Computed values

Task: estimate the PET-MAD-S 1.6 (machine-learned potential) result for TaNb (Pm-3m).
Answer: V/N 18 A^3/atom

Task: estimate the GGA-PBEsol result for ordered InSb0.25As0.75 (P-43m).
Answer: mass density 5.608 g/cm³, mean nearest-neighbour distance 2.672 Å, cell parameter a 6.202 Å, Sb–neighbour distance averaged over the 4 closest atoms 2.773 Å and As–neighbour distance averaged over the 4 closest atoms 2.658 Å